compound & symmetry & case & theory & result \\
\hline
SiSn & No. 82 & (001) plane strained biaxially by -0.8% & PBEsol & directional harmonic mean hole mass ⟨1/m_h*⟩⁻¹ 0.104 m0; strain energy per atom 1.146 meV atom⁻¹; average in-plane stress (tensile positive) -0.861 GPa \\
N8Si5Sn & No. 6 & - & MGGAC & directional harmonic mean hole mass ⟨1/m_h*⟩⁻¹ 1.214 m0; median energy of optical transitions 10.65 eV \\